{"compound": "hexagonal Gd2O3", "space_group": "P-3m1", "system": "uniaxial [1-100] strain of -1.5%", "method": "GGA-PBEsol", "a-axis lattice constant [Å]": 3.670, "lattice parameter c [Å]": 5.856, "mass per unit volume [g/cm³]": 8.705, "nearest-neighbor distance averaged over all atoms [Å]": 2.282, "shortest Gd–X distance (X in the first shell) [Å]": 2.223, "first-shell Gd bond distance (max.) [Å]": 2.608, "measured": "unstrained Gd2O3 (Ia-3): density = 7.407 g/cm³ (291 K, pycnometry)"}